## TlMnScBr6 (thallium manganese scandium bromide) [P-31c, trigonal]
HSE06 results
sizes of the largest moments within atomic spheres (Mn): 4.56 μB